Simulation summary

1. Ni(PF3)4 adsorbed on Ni/Si-terminated NiSi(111): detailed balance with unit sticking on r²SCAN+rVV10//rev-vdW-DF2 (remark: the same calculation in rev-vdW-DF2 missed its lab check on binding energies) log10(k_d/s⁻¹) for desorption at 200 °C 11.5, log10(k_d/s⁻¹) for desorption at 300 °C 12.5, log10(k_d/s⁻¹) for desorption at 400 °C 13.1
2. NHNH adsorbed on the Mo(110) surface: detailed balance with unit sticking on RPBE//rev-vdW-DF2 (remark: the same calculation in rev-vdW-DF2 missed its lab check on binding energies) log10(k_d/s⁻¹) for desorption at 200 °C -11.4, log10(k_d/s⁻¹) for desorption at 300 °C -6.4, log10(k_d/s⁻¹) for desorption at 400 °C -2.9
3. H2O on Al/Sc-terminated Al3Sc(111): detailed balance with unit sticking on RPBE//rev-vdW-DF2 (remark: the same calculation in rev-vdW-DF2 missed its lab check on binding energies) log10(k_d/s⁻¹) for desorption at 200 °C 10.9, log10(k_d/s⁻¹) for desorption at 300 °C 11.4, log10(k_d/s⁻¹) for desorption at 400 °C 11.8
4. Al(CH3CH(CH2)CH3)2(CH3CH(CH3)O) adsorbed on Al-terminated γ-TiAl(110): detailed balance with unit sticking on r²SCAN+rVV10//rev-vdW-DF2 (remark: the same calculation in rev-vdW-DF2 missed its lab check on binding energies; some starts fell apart, so it may be short-lived; the slab's lower magnetic state isn't used) log10(k_d/s⁻¹) for desorption at 200 °C -3.7, log10(k_d/s⁻¹) for desorption at 300 °C 0.4, log10(k_d/s⁻¹) for desorption at 400 °C 3.2
5. Si2H6 adsorbed on Si-terminated TaSi2(10-12): detailed balance with unit sticking on optB88-vdW//rev-vdW-DF2 (remark: the same calculation in rev-vdW-DF2 missed its lab check on binding energies; an adsorbate has partly split) log10(k_d/s⁻¹) for desorption at 200 °C 5.5, log10(k_d/s⁻¹) for desorption at 300 °C 7.6, log10(k_d/s⁻¹) for desorption at 400 °C 9.0
6. MoF6 on the Mo/Si-terminated (110) surface of tetragonal MoSi2: detailed balance with unit sticking on optB88-vdW//rev-vdW-DF2 (remark: the same calculation in rev-vdW-DF2 missed its lab check on binding energies) log10(k_d/s⁻¹) for desorption at 200 °C -7.5, log10(k_d/s⁻¹) for desorption at 300 °C -3.6, log10(k_d/s⁻¹) for desorption at 400 °C -0.9
7. CH3CHNCH3 adsorbed on Cu(111): detailed balance with unit sticking on rev-vdW-DF2 (remark: this method missed its lab check on binding energies) log10(k_d/s⁻¹) for desorption at 200 °C 9.4, log10(k_d/s⁻¹) for desorption at 300 °C 10.5, log10(k_d/s⁻¹) for desorption at 400 °C 11.3
8. CH3I adsorbed on the Ir(111) surface: detailed balance with unit sticking on r²SCAN+rVV10//rev-vdW-DF2 (remark: the same calculation in rev-vdW-DF2 missed its lab check on binding energies) log10(k_d/s⁻¹) for desorption at 200 °C 2.6, log10(k_d/s⁻¹) for desorption at 300 °C 4.8, log10(k_d/s⁻¹) for desorption at 400 °C 6.3
9. SiF3I on Si-terminated C54-TiSi2(111): detailed balance with unit sticking on optB88-vdW//rev-vdW-DF2 (remark: the same calculation in rev-vdW-DF2 missed its lab check on binding energies) log10(k_d/s⁻¹) for desorption at 200 °C 12.4, log10(k_d/s⁻¹) for desorption at 300 °C 12.9, log10(k_d/s⁻¹) for desorption at 400 °C 13.3
10. Co(tmeda)Cl2 adsorbed on Co(0001), tmeda: tetramethylethylenediamine: detailed balance with unit sticking on rev-vdW-DF2 (remark: this method missed its lab check on binding energies; a bond is so stretched that an adsorbate may be little more than its pieces; some starts fell apart, so it may be short-lived) log10(k_d/s⁻¹) for desorption at 200 °C -13.2, log10(k_d/s⁻¹) for desorption at 300 °C -7.6, log10(k_d/s⁻¹) for desorption at 400 °C -3.7
11. HI on Si-terminated Mo3Si(110): detailed balance with unit sticking on rev-vdW-DF2 (remark: this method missed its lab check on binding energies; some starts fell apart, so it may be short-lived) log10(k_d/s⁻¹) for desorption at 200 °C 9.6, log10(k_d/s⁻¹) for desorption at 300 °C 10.4, log10(k_d/s⁻¹) for desorption at 400 °C 11.0
12. RuOF4 adsorbed on Ru(0001): detailed balance with unit sticking on RPBE//rev-vdW-DF2 (remark: the same calculation in rev-vdW-DF2 missed its lab check on binding energies) log10(k_d/s⁻¹) for desorption at 200 °C -13.8, log10(k_d/s⁻¹) for desorption at 300 °C -8.4, log10(k_d/s⁻¹) for desorption at 400 °C -4.6
13. EtCpH on Ni(111), EtCpH: 1-ethylcyclopentadiene: detailed balance with unit sticking on optB88-vdW//rev-vdW-DF2 (remark: the same calculation in rev-vdW-DF2 missed its lab check on binding energies) log10(k_d/s⁻¹) for desorption at 200 °C 0.0, log10(k_d/s⁻¹) for desorption at 300 °C 3.2, log10(k_d/s⁻¹) for desorption at 400 °C 5.4
14. AlCl2I on Al/Ni-terminated NiAl(110): detailed balance with unit sticking on RPBE//rev-vdW-DF2 (remark: the same calculation in rev-vdW-DF2 missed its lab check on binding energies; a pose with a barely broken bond is lower; some starts fell apart, so it may be short-lived) log10(k_d/s⁻¹) for desorption at 200 °C 9.3, log10(k_d/s⁻¹) for desorption at 300 °C 10.6, log10(k_d/s⁻¹) for desorption at 400 °C 11.4
15. CH3NH2 on Hf/N-terminated HfN(100): detailed balance with unit sticking on RPBE//rev-vdW-DF2 (remark: the same calculation in rev-vdW-DF2 missed its lab check on binding energies; the program warned about an electronic state) log10(k_d/s⁻¹) for desorption at 200 °C 11.4, log10(k_d/s⁻¹) for desorption at 300 °C 12.2, log10(k_d/s⁻¹) for desorption at 400 °C 12.7
16. SiFI3 adsorbed at the Ni-terminated (100) face of δ-Ni2Si, with axes b < a < c: detailed balance with unit sticking on rev-vdW-DF2 (remark: this method missed its lab check on binding energies) log10(k_d/s⁻¹) for desorption at 200 °C -0.9, log10(k_d/s⁻¹) for desorption at 300 °C 2.3, log10(k_d/s⁻¹) for desorption at 400 °C 4.4
17. cyclo[CH2CH2CH2CHCH]/NiSi2(111) adsorption system (Si-terminated surface): detailed balance with unit sticking on rev-vdW-DF2 (remark: this method missed its lab check on binding energies) log10(k_d/s⁻¹) for desorption at 200 °C 6.0, log10(k_d/s⁻¹) for desorption at 300 °C 8.1, log10(k_d/s⁻¹) for desorption at 400 °C 9.6
18. CH3 on the Si-terminated IrSi(011) surface (axes b < a < c): detailed balance with unit sticking on rev-vdW-DF2 (remark: this method missed its lab check on binding energies) log10(k_d/s⁻¹) for desorption at 200 °C -11.3, log10(k_d/s⁻¹) for desorption at 300 °C -6.6, log10(k_d/s⁻¹) for desorption at 400 °C -3.3
19. surface-bound SiH3CH3 on (210)-oriented HfSi (silicon termination, axial lengths b < c < a): detailed balance with unit sticking on optB88-vdW//rev-vdW-DF2 (remark: the same calculation in rev-vdW-DF2 missed its lab check on binding energies) log10(k_d/s⁻¹) for desorption at 200 °C 4.3, log10(k_d/s⁻¹) for desorption at 300 °C 6.4, log10(k_d/s⁻¹) for desorption at 400 °C 7.9
20. AlCpCl2 adsorbed on Al/Ir-terminated IrAl(110): detailed balance with unit sticking on r²SCAN+rVV10//rev-vdW-DF2 (remark: the same calculation in rev-vdW-DF2 missed its lab check on binding energies) log10(k_d/s⁻¹) for desorption at 200 °C -18.1, log10(k_d/s⁻¹) for desorption at 300 °C -11.6, log10(k_d/s⁻¹) for desorption at 400 °C -7.0
21. WI3 adsorbed on the W(110) surface: detailed balance with unit sticking on optB88-vdW//rev-vdW-DF2 (remark: the same calculation in rev-vdW-DF2 missed its lab check on binding energies; a bond is so stretched that an adsorbate may be little more than its pieces; some starts fell apart, so it may be short-lived) log10(k_d/s⁻¹) for desorption at 200 °C -57.1, log10(k_d/s⁻¹) for desorption at 300 °C -43.9, log10(k_d/s⁻¹) for desorption at 400 °C -34.7
22. CH2F2 adsorbed on Rh(111): detailed balance with unit sticking on r²SCAN+rVV10//rev-vdW-DF2 (remark: the same calculation in rev-vdW-DF2 missed its lab check on binding energies; the slab's lower magnetic state isn't used) log10(k_d/s⁻¹) for desorption at 200 °C 11.6, log10(k_d/s⁻¹) for desorption at 300 °C 12.1, log10(k_d/s⁻¹) for desorption at 400 °C 12.3
23. PH3 on Co/Si-terminated CoSi(100): detailed balance with unit sticking on optB88-vdW//rev-vdW-DF2 (remark: the same calculation in rev-vdW-DF2 missed its lab check on binding energies) log10(k_d/s⁻¹) for desorption at 200 °C -0.4, log10(k_d/s⁻¹) for desorption at 300 °C 2.4, log10(k_d/s⁻¹) for desorption at 400 °C 4.4
24. CuI adspecies on the Al termination of CuAl2(001) (theta phase): detailed balance with unit sticking on RPBE//rev-vdW-DF2 (remark: the same calculation in rev-vdW-DF2 missed its lab check on binding energies) log10(k_d/s⁻¹) for desorption at 200 °C -10.5, log10(k_d/s⁻¹) for desorption at 300 °C -5.9, log10(k_d/s⁻¹) for desorption at 400 °C -2.7
25. AlCl2I on Al-terminated Al3Ta(110): detailed balance with unit sticking on rev-vdW-DF2 (remark: this method missed its lab check on binding energies) log10(k_d/s⁻¹) for desorption at 200 °C -7.9, log10(k_d/s⁻¹) for desorption at 300 °C -3.5, log10(k_d/s⁻¹) for desorption at 400 °C -0.5
26. HMe-amd adsorbed on Al-terminated RuAl(100), HMe-amd: N,N'-dimethylacetamidine: detailed balance with unit sticking on rev-vdW-DF2 (remark: this method missed its lab check on binding energies) log10(k_d/s⁻¹) for desorption at 200 °C -0.4, log10(k_d/s⁻¹) for desorption at 300 °C 3.1, log10(k_d/s⁻¹) for desorption at 400 °C 5.6
27. HCHO adsorbed on Co/Si-terminated CoSi2(110): detailed balance with unit sticking on r²SCAN+rVV10//rev-vdW-DF2 (remark: the same calculation in rev-vdW-DF2 missed its lab check on binding energies) log10(k_d/s⁻¹) for desorption at 200 °C -5.1, log10(k_d/s⁻¹) for desorption at 300 °C -1.2, log10(k_d/s⁻¹) for desorption at 400 °C 1.4
28. CH3NCH2 on N/Ti-terminated TiN(100): detailed balance with unit sticking on optB88-vdW//rev-vdW-DF2 (remark: the same calculation in rev-vdW-DF2 missed its lab check on binding energies) log10(k_d/s⁻¹) for desorption at 200 °C 5.4, log10(k_d/s⁻¹) for desorption at 300 °C 7.3, log10(k_d/s⁻¹) for desorption at 400 °C 8.6